Calculated properties

Within transition-state theory on HSE06-D3(BJ)//r²SCAN+rVV10, the reaction O-[C3H9Si]* + GaMe3 → O-GaMe2* + [C3H9Si]Me (GaMe3 = trimethylgallium) at a full inhibitor layer of (dimethylamino)trimethylsilane (bound by SiMe3(NMe2) + H* → SiC3H9* + C2H7N; 2.5 per nm²) on non-crystalline HfO2 with 6.7 surface OH groups per square nanometer (1.19 nm² periodic slab, gas held at 10 Pa) (remark: not checked against measurements; one patch of a glass that a learned potential made; with estimated vibrations) is found to have a log10 of the site-normalised net rate (s⁻¹) at 150 °C, parallel reactions not considered of -24.6, a log10 of the site-normalised net rate (s⁻¹) at 250 °C, parallel reactions not considered of -20.5 and a log10 of the site-normalised net rate (s⁻¹) at 350 °C, parallel reactions not considered of -17.7.
The reaction Ru(EtCp)2 → C14H17Ru* + H* (by C-H scission, and then H2O leaves to the gas; Ru(EtCp)2 = bis(ethylcyclopentadienyl)ruthenium) at a full inhibitor layer of 3-hexyne (bound by hexyne + H* → C6H11*; 2.8 per nm²) on Cu2O(100) with a bridging OH density of 5.6 nm⁻², as a model of the native oxide on Cu (1.43 nm² periodic slab, gas held at 10 Pa) was studied in transition-state theory on rev-vdW-DF2//r²SCAN+rVV10 (remark: not checked against measurements; from a constrained structure, not a true saddle; the highest top is that of the by-product's leaving; with estimated vibrations), where its log10 of the site-normalised net rate (s⁻¹) at 150 °C, parallel reactions not considered equals -22.0, its log10 of the site-normalised net rate (s⁻¹) at 250 °C, parallel reactions not considered equals -17.9 and its log10 of the site-normalised net rate (s⁻¹) at 350 °C, parallel reactions not considered equals -15.0.
The reaction C5H9O2* + H2 → tBuCOOH + H* at a full inhibitor layer of pivalic acid (bound by tBuCOOH → C5H9O2* + ½ H2; 3.8 per nm²) on Ru(0001) (clean surface) (1.57 nm² periodic slab, gas held at 10 Pa) was studied in transition-state theory on rev-vdW-DF2//r²SCAN+rVV10 (remark: r2SCAN+rVV10 missed its lab check on layers' densities and losses; a bond of the adsorbed molecule is much longer than in the gas; the loss may only thin the layer), where its log10 of the site-normalised net rate (s⁻¹) at 150 °C, parallel reactions not considered equals 0.7, its log10 of the site-normalised net rate (s⁻¹) at 250 °C, parallel reactions not considered equals 1.2, its log10 of the site-normalised net rate (s⁻¹) at 350 °C, parallel reactions not considered equals 1.4 and its log10 of the site-normalised net rate (s⁻¹) at 450 °C, parallel reactions not considered equals 1.6.
Within transition-state theory on r²SCAN+rVV10, the reaction C8H20NSi* + H2 → SiMe2(nBu)(NMe2) + H* at a full inhibitor layer of butyl(dimethylamino)dimethylsilane (bound by SiMe2(nBu)(NMe2) → SiC8H20N* + ½ H2; 2.0 per nm²) on bare Mo(110) (1.54 nm² cell, gas at 10 Pa) (remark: this method missed its lab check on layers' densities and losses; a barrierless path may exist; a higher saddle may lie on the way; the loss may only thin the layer) is found to have a log10 of the site-normalised net rate (s⁻¹) at 150 °C, parallel reactions not considered of -5.0, a log10 of the site-normalised net rate (s⁻¹) at 250 °C, parallel reactions not considered of -0.7, a log10 of the site-normalised net rate (s⁻¹) at 350 °C, parallel reactions not considered of 1.6 and a log10 of the site-normalised net rate (s⁻¹) at 450 °C, parallel reactions not considered of 3.0.
Within transition-state theory on rev-vdW-DF2//r²SCAN+rVV10, the reaction Ge-H* + Ru(tmm)(CO)3 → Ge-Ru(CO)3(tmm·H)* (Ru(tmm)(CO)3 = tricarbonyl(trimethylenemethane)ruthenium) at a full inhibitor layer of (dimethylamino)trimethylsilane (bound by SiMe3(NMe2) + H* → SiC3H9* + C2H7N; 3.3 per nm²) on Si0.5Ge0.5(100) with OH on each dimer's Si and H on its Ge, on alternate sides of the row (1.22 nm² periodic slab, gas held at 10 Pa) (remark: not checked against measurements; a structure isn't fully relaxed; from a constrained structure, not a true saddle; one random arrangement of the alloy; the final products' energy is unknown; with estimated vibrations) is found to have a log10 of the site-normalised net rate (s⁻¹) at 150 °C, parallel reactions not considered of -52.9, a log10 of the site-normalised net rate (s⁻¹) at 250 °C, parallel reactions not considered of -42.9 and a log10 of the site-normalised net rate (s⁻¹) at 350 °C, parallel reactions not considered of -36.2.
Within transition-state theory on r²SCAN+rVV10, the reaction [C4H10O3P]* + HfI4 → I* + [C4H10O3P]HfI3* at a full inhibitor layer of butylphosphonic acid (bound by BuPO3H2 → PC4H10O3* + ½ H2; 5.4 per nm²), less one molecule per cell, on Cu(111) (clean surface) (1.48 nm² periodic slab, gas held at 10 Pa) (remark: not checked against measurements; a lower path may exist; from a constrained structure, not a true saddle; the reference layer relaxed to a lower form; the top may be a constrained point on the way into the layer; with estimated vibrations) is found to have a log10 of the site-normalised net rate (s⁻¹) at 150 °C, parallel reactions not considered of -20.8, a log10 of the site-normalised net rate (s⁻¹) at 250 °C, parallel reactions not considered of -17.0 and a log10 of the site-normalised net rate (s⁻¹) at 350 °C, parallel reactions not considered of -14.5.
Within transition-state theory on rev-vdW-DF2//r²SCAN+rVV10, the reaction [C2H3O2]* + MoCl5 → Cl* + [C2H3O2]MoCl4* at a full inhibitor layer of acetic acid (bound by AcOH + OH* → C2H3O2* + H2O; 4.1 per nm²), less one molecule per cell, on Mo native oxide, modeled as a-MoO3 with 4.1 OH/nm² (1.46 nm² periodic slab, gas held at 10 Pa) (remark: not checked against measurements; a structure isn't fully relaxed; an unconfirmed saddle; one patch of a glass that a learned potential made; the product can fall back, so it assumes a further step that takes 1 s; the reference layer relaxed to a lower form; with estimated vibrations) is found to have a log10 of the site-normalised net rate (s⁻¹) at 250 °C, parallel reactions not considered of -8.2, a log10 of the site-normalised net rate (s⁻¹) at 400 °C, parallel reactions not considered of -9.4 and a log10 of the site-normalised net rate (s⁻¹) at 550 °C, parallel reactions not considered of -10.1.
Within transition-state theory on optB88-vdW//r²SCAN+rVV10, the reaction Mo(cht)(CO)3 → C10H7MoO3* + H* (by C-H scission; Mo(cht)(CO)3 = tricarbonyl(cycloheptatriene)molybdenum) at a full inhibitor layer of butanal (bound by butanal → C4H7O* + ½ H2; 4.0 per nm²) on W(110) (clean surface) (1.48 nm² periodic slab, gas held at 10 Pa) (remark: not checked against measurements; a product has no bond to the surface, and might desorb; with estimated vibrations) is found to have a log10 of the site-normalised net rate (s⁻¹) at 150 °C, parallel reactions not considered of -25.9, a log10 of the site-normalised net rate (s⁻¹) at 250 °C, parallel reactions not considered of -21.8 and a log10 of the site-normalised net rate (s⁻¹) at 350 °C, parallel reactions not considered of -19.1.
Within transition-state theory on r²SCAN+rVV10, the reaction Ge-H* + aniline → Ge-NHPh* + H2 on Ge(100)-(2×1), with one H on each dimer atom (1.28 nm² cell, gas at 10 Pa) (remark: this method missed its lab check on sticking probabilities; a lower path may exist; with estimated vibrations) is found to have a log10 of the site-normalised net rate (s⁻¹) at 150 °C, parallel reactions not considered of -20.0, a log10 of the site-normalised net rate (s⁻¹) at 250 °C, parallel reactions not considered of -16.3, a log10 of the site-normalised net rate (s⁻¹) at 350 °C, parallel reactions not considered of -13.8 and a log10 of the site-normalised net rate (s⁻¹) at 450 °C, parallel reactions not considered of -11.9.
Within transition-state theory on rev-vdW-DF2//r²SCAN+rVV10, the reaction Hf(NMe2)4 → C8H23HfN4* + H* (by C-H scission; Hf(NMe2)4 = tetrakis(dimethylamido)hafnium) at a full inhibitor layer of (dimethylamino)trimethylsilane (bound by SiMe3(NMe2) → SiC5H14N* + H*; 2.7 per nm²) on bare CoSi2(111), ending in a Si-Co-Si trilayer (1.10 nm² cell, gas at 10 Pa) (remark: not checked against measurements; from a constrained structure, not a true saddle; the final products' energy is unknown; with estimated vibrations) is found to have a log10 of the site-normalised net rate (s⁻¹) at 150 °C, parallel reactions not considered of -50.3, a log10 of the site-normalised net rate (s⁻¹) at 250 °C, parallel reactions not considered of -42.4 and a log10 of the site-normalised net rate (s⁻¹) at 350 °C, parallel reactions not considered of -37.0.
The reaction RuCp2 → Ru(C5H5)* + C5H5* (opening one of the surface's Si-O bonds; RuCp2 = bis(cyclopentadienyl)ruthenium) on amorphous SiO2 functionalized with 4.1 Si-CH3 groups per square nanometer (1.45 nm² periodic slab, gas held at 10 Pa) was studied in transition-state theory on r²SCAN+rVV10 (remark: this method missed its lab check on sticking probabilities; may include the release of crowding strain; one patch of a glass that a learned potential made; the product can fall back, so it assumes a further step that takes 1 s; the saddle may be that of another motion; the slab may have a lower form), where its log10 of the site-normalised net rate (s⁻¹) at 150 °C, parallel reactions not considered equals -58.9, its log10 of the site-normalised net rate (s⁻¹) at 250 °C, parallel reactions not considered equals -50.0, its log10 of the site-normalised net rate (s⁻¹) at 350 °C, parallel reactions not considered equals -44.0 and its log10 of the site-normalised net rate (s⁻¹) at 450 °C, parallel reactions not considered equals -39.7.
The reaction Ru(cymene)(chd) → Ru(cymene)* + chd* (Ru(cymene)(chd) = (1,3-cyclohexadiene)(p-cymene)ruthenium) at a full inhibitor layer of acetic acid (bound by AcOH → C2H3O2* + ½ H2; 5.6 per nm²), less one molecule per cell, on bare TiN(100) (1.78 nm² cell, gas at 10 Pa) was studied in transition-state theory on r²SCAN+rVV10 (remark: not checked against measurements; from a constrained structure, not a true saddle; the final products' energy is unknown; with estimated vibrations), where its log10 of the site-normalised net rate (s⁻¹) at 150 °C, parallel reactions not considered equals -54.0, its log10 of the site-normalised net rate (s⁻¹) at 250 °C, parallel reactions not considered equals -44.1 and its log10 of the site-normalised net rate (s⁻¹) at 350 °C, parallel reactions not considered equals -37.4.
The reaction Hf(NMe2)4 → Hf(NMe2)3* + NMe2* (Hf(NMe2)4 = tetrakis(dimethylamido)hafnium) at a full inhibitor layer of (dimethylamino)trimethylsilane (bound by SiMe3(NMe2) → SiC3H9* + C2H6N*; 1.3 per nm²), less one molecule per cell, on clean C54-TiSi2(001) (1.57 nm² periodic slab, gas held at 10 Pa) was studied in transition-state theory on rev-vdW-DF2//r²SCAN+rVV10 (remark: not checked against measurements; the product can fall back, so it assumes a further step that takes 1 s; the slab has a lower form; with estimated vibrations), where its log10 of the site-normalised net rate (s⁻¹) at 150 °C, parallel reactions not considered equals -0.3, its log10 of the site-normalised net rate (s⁻¹) at 250 °C, parallel reactions not considered equals 0.0 and its log10 of the site-normalised net rate (s⁻¹) at 350 °C, parallel reactions not considered equals 0.2.
Within transition-state theory on ωB97M-V//r²SCAN+rVV10, the reaction MoO2(acac)* + H2 → MoHO2* + Hacac on amorphous Ta2O5 carrying chemisorbed O-MoO2(acac)* (from MoO2(acac)2 + O-H*, Hacac eliminated), 4.7 OH per nm² (1.27 nm² periodic slab, gas held at 10 Pa) (remark: not checked against measurements; one patch of a glass that a learned potential made; the precursor's own reaction is doubtful; the reference surface relaxed to a lower form; the slab has a lower form) is found to have a log10 of the site-normalised net rate (s⁻¹) at 150 °C, parallel reactions not considered of -14.5, a log10 of the site-normalised net rate (s⁻¹) at 250 °C, parallel reactions not considered of -11.2, a log10 of the site-normalised net rate (s⁻¹) at 350 °C, parallel reactions not considered of -8.9 and a log10 of the site-normalised net rate (s⁻¹) at 450 °C, parallel reactions not considered of -7.3.
The reaction SiH3Cl → SiH3* + Cl* (with one of the surface's OH pulled off it and onto the Si in the product's settled form, so that the unit has no bond to the surface) on non-crystalline Al2O3 with 7.2 surface OH groups per square nanometer (1.11 nm² periodic slab, gas held at 10 Pa) was studied in transition-state theory on HSE06-D3(BJ)//r²SCAN+rVV10 (remark: r2SCAN+rVV10 missed its lab check on sticking probabilities; a lower path may exist; a product has no bond to the surface, and might desorb; includes a surface proton's move; one patch of a glass that a learned potential made; the product can fall back, so it assumes a further step that takes 1 s; the slab has a lower form; with estimated vibrations), where its log10 of the site-normalised net rate (s⁻¹) at 150 °C, parallel reactions not considered equals -3.4, its log10 of the site-normalised net rate (s⁻¹) at 250 °C, parallel reactions not considered equals -3.5, its log10 of the site-normalised net rate (s⁻¹) at 350 °C, parallel reactions not considered equals -5.1 and its log10 of the site-normalised net rate (s⁻¹) at 450 °C, parallel reactions not considered equals -6.3.
The reaction Ru(acac)2(CO)2 → Ru(acac)2(CO)* + CO (Ru(acac)2(CO)2 = bis(acetylacetonato)dicarbonylruthenium) on hydroxylated monoclinic ZrO2(-111), with 4.5 bridging OH per nm² (1.33 nm² cell, gas at 10 Pa) was studied in transition-state theory on optB88-vdW//r²SCAN+rVV10 (remark: r2SCAN+rVV10 missed its lab check on sticking probabilities; crowded by its periodic images; includes a rearrangement of the surface; the adsorbed molecule has a nearly broken bond; with estimated vibrations), where its log10 of the site-normalised net rate (s⁻¹) at 150 °C, parallel reactions not considered equals -17.5, its log10 of the site-normalised net rate (s⁻¹) at 250 °C, parallel reactions not considered equals -11.5, its log10 of the site-normalised net rate (s⁻¹) at 350 °C, parallel reactions not considered equals -8.5 and its log10 of the site-normalised net rate (s⁻¹) at 450 °C, parallel reactions not considered equals -7.8.
The reaction N-H* + Hf(NMe2)4 → N-Hf(NMe2)3* + HNMe2 (Hf(NMe2)4 = tetrakis(dimethylamido)hafnium) at a full inhibitor layer of octylphosphonic acid (bound by OctPO3H2 + NH2* → PC8H18O3* + NH3; 4.3 per nm²), less one molecule per cell, on amorphous Si3N4 with 4.3×10¹⁴ cm⁻² NH2 and 4.3×10¹⁴ cm⁻² NH (1.16 nm² periodic slab, gas held at 10 Pa) was studied in transition-state theory on HSE06-D3(BJ)//r²SCAN+rVV10 (remark: not checked against measurements; from a constrained structure, not a true saddle; its edge-sharing tetrahedra may be unusually reactive; one patch of a glass that a learned potential made; the final products' energy is unknown; the reference layer relaxed to a lower form; the slab has a lower form; with estimated vibrations), where its log10 of the site-normalised net rate (s⁻¹) at 150 °C, parallel reactions not considered equals -63.4, its log10 of the site-normalised net rate (s⁻¹) at 250 °C, parallel reactions not considered equals -52.5 and its log10 of the site-normalised net rate (s⁻¹) at 350 °C, parallel reactions not considered equals -45.2.
The reaction MoO2Cl2 → MoO2Cl* + Cl* at a full inhibitor layer of butylphosphonic acid (bound by BuPO3H2 → PC4H10O3* + H*; 2.8 per nm²) on wurtzite-type CoO(0001) surface with a bridging OH coverage of 5.7 nm⁻² (model of the native oxide of Co) (1.40 nm² periodic slab, gas held at 10 Pa) was studied in transition-state theory on rev-vdW-DF2//r²SCAN+rVV10 (remark: not checked against measurements; the product can fall back, so it assumes a further step that takes 1 s; this method nearly closes the oxide's gap; with estimated vibrations), where its log10 of the site-normalised net rate (s⁻¹) at 250 °C, parallel reactions not considered equals -7.3, its log10 of the site-normalised net rate (s⁻¹) at 400 °C, parallel reactions not considered equals -8.5 and its log10 of the site-normalised net rate (s⁻¹) at 550 °C, parallel reactions not considered equals -9.3.
Within transition-state theory on rev-vdW-DF2//r²SCAN+rVV10, the reaction Ru(tmm)(CO)3 → Ru(tmm)(CO)2* + CO (Ru(tmm)(CO)3 = tricarbonyl(trimethylenemethane)ruthenium) at a full inhibitor layer of butylphosphonic acid (bound by BuPO3H2 + OH* → PC4H10O3* + H2O; 3.8 per nm²) on amorphous RuO2 film on Ru(0001) bearing 3.8 OH/nm² (model of the native oxide on Ru) (1.57 nm² periodic slab, gas held at 10 Pa) (remark: not checked against measurements; from a constrained structure, not a true saddle; its electronic state is in doubt; one patch of a glass that a learned potential made; the final products' energy is unknown; with estimated vibrations) is found to have a log10 of the site-normalised net rate (s⁻¹) at 150 °C, parallel reactions not considered of -47.7, a log10 of the site-normalised net rate (s⁻¹) at 250 °C, parallel reactions not considered of -38.8 and a log10 of the site-normalised net rate (s⁻¹) at 350 °C, parallel reactions not considered of -32.7.
Within transition-state theory on optB88-vdW//r²SCAN+rVV10, the reaction O-H* + HfCl4 → O-HfCl3* + HCl at a full inhibitor layer of butylphosphonic acid (bound by BuPO3H2 + OH* → PC4H10O3* + H2O; 1.4 per nm²) on a-WO3 surface (4.1 OH nm⁻²) representing the native oxide of tungsten (1.46 nm² periodic slab, gas held at 10 Pa) (remark: not checked against measurements; one patch of a glass that a learned potential made; with estimated vibrations) is found to have a log10 of the site-normalised net rate (s⁻¹) at 150 °C, parallel reactions not considered of 3.8, a log10 of the site-normalised net rate (s⁻¹) at 250 °C, parallel reactions not considered of 3.6 and a log10 of the site-normalised net rate (s⁻¹) at 350 °C, parallel reactions not considered of 3.1.
Within transition-state theory on ωB97M-V//r²SCAN+rVV10, the reaction Ru(C6H6)(chd·H)* + H2 → Ru(chd·H)(H2)* + C6H6 (with the co-reactant's H-H bond parted) on Si(100)-(2×1), with one H on each dimer atom, carrying the product of Si-H* + Ru(C6H6)(chd) → Si-Ru(C6H6)(chd·H)* (1.18 nm² periodic slab, gas held at 10 Pa) (remark: not checked against measurements; a higher saddle may lie on the way; a lower path may exist; with estimated vibrations) is found to have a log10 of the site-normalised net rate (s⁻¹) at 150 °C, parallel reactions not considered of -9.3, a log10 of the site-normalised net rate (s⁻¹) at 250 °C, parallel reactions not considered of -6.8, a log10 of the site-normalised net rate (s⁻¹) at 350 °C, parallel reactions not considered of -5.0 and a log10 of the site-normalised net rate (s⁻¹) at 450 °C, parallel reactions not considered of -3.7.
Within transition-state theory on optB88-vdW//r²SCAN+rVV10, the reaction [C6H6N]* + Ta(NMe2)5 → NMe2* + [C6H6N]Ta(NMe2)4* (Ta(NMe2)5 = pentakis(dimethylamido)tantalum) at a full inhibitor layer of aniline (bound by aniline → C6H6N* + ½ H2; 3.9 per nm²), less one molecule per cell, on pristine cubic TaN(100), distorted (1.54 nm² periodic slab, gas held at 10 Pa) (remark: not checked against measurements; from a constrained structure, not a true saddle; its electronic state is in doubt; the final products' energy is unknown; the ideal slab's distortion is peculiar to this cell; with estimated vibrations) is found to have a log10 of the site-normalised net rate (s⁻¹) at 150 °C, parallel reactions not considered of -65.2, a log10 of the site-normalised net rate (s⁻¹) at 250 °C, parallel reactions not considered of -53.8 and a log10 of the site-normalised net rate (s⁻¹) at 350 °C, parallel reactions not considered of -46.1.
The reaction [C4H9S]* + Ru(tmm)(CO)3 → [C4H9S]Ru(tmm)(CO)2* + CO (Ru(tmm)(CO)3 = tricarbonyl(trimethylenemethane)ruthenium) at a full inhibitor layer of butanethiol (bound by BuSH + OH* → C4H9S* + H2O; 5.8 per nm²) on hydroxylated hexagonal La2O3(0001) (10.0 OH/nm²) (1.20 nm² periodic slab, gas held at 10 Pa) was studied in transition-state theory on rev-vdW-DF2//r²SCAN+rVV10 (remark: not checked against measurements; from a constrained structure, not a true saddle; the final products' energy is unknown; the slab has a lower form; the surface has many forms, and lower ones may exist; with estimated vibrations), where its log10 of the site-normalised net rate (s⁻¹) at 150 °C, parallel reactions not considered equals -74.9, its log10 of the site-normalised net rate (s⁻¹) at 250 °C, parallel reactions not considered equals -60.8 and its log10 of the site-normalised net rate (s⁻¹) at 350 °C, parallel reactions not considered equals -51.2.